First-principles data

Q: What does DFT (PBEsol) give for Pb3MgTe2SSe [P1]?
A: The energy of mixing from MgPb3S3Se and MgPb3Te3Se in the Cm structure is 23.63 meV/atom.